Ag(C6H6N4)(PF6) in P-1 by r2SCAN+rVV10 → bulk modulus 26 GPa